DFT results

At the HSE06 level, Hg3Cd5Se6Te2 (P1, no. 1) shows a calculated largest gap near EF of 0.654 eV and a calculated HOMO-LUMO energy gap ΔEHL of 0.654 eV.